Calculations on the neutral Va_Si defect (site 6 of 8) in triclinic Si₈Ge₃Sn₅ in P1 (vs. pure elements, 32 atoms/cell) with LDA (remark: doubtful: it includes the strain energy of another functional's geometry) yield a ΔEf of 1.72 eV. With HSE06, we obtain for a neutral In-on-Au antisite in ScAuIn5 in P4/mmm (28-atom cell, from the pure elements) (remark: doubtful: it includes the strain energy of another functional's geometry) a ΔEf of 1.63 eV. With r2SCAN, we obtain for a neutral As interstitial in In7As5Sb2 in Immm (28-atom cell, from the pure elements) a ΔEf of 0.54 eV. Calculations on the neutral Va_Rh defect in monoclinic RhNi₃Ge₄ in Pm (vs. pure elements, 32 atoms/cell) with HSE06 (remark: doubtful: it includes the strain energy of another functional's geometry) yield a ΔEf of 2.30 eV. With BEEF-vdW, we obtain for the neutral Si_Ge defect (6-fold site) in monoclinic SnGe₃Si₂N₈ in C2/m (vs. pure elements, 28 atoms/cell) (remark: doubtful: it includes the strain energy of another functional's geometry) a ΔEf of -2.50 eV. With rev-vdW-DF2, we obtain for the neutral S_W defect in trigonal Ta₂WMoS₈ in P3m1 (vs. pure elements, 48 atoms/cell) (remark: doubtful: it includes the strain energy of another functional's geometry) a ΔEf of 6.06 eV. Calculations on the neutral Rh_Pt defect in orthorhombic RhPtAl₂ in Cmmm (vs. pure elements, 32 atoms/cell) with AM05 (remark: doubtful: it includes the strain energy of another functional's geometry) yield a ΔEf of -0.21 eV. Calculations on a neutral Re-on-Se antisite (site 4 of 4) in Nb2WReSe8 in Pmm2 (24-atom cell, from the pure elements) with LDA (remark: doubtful: it includes the strain energy of another functional's geometry) yield a ΔEf of 4.54 eV.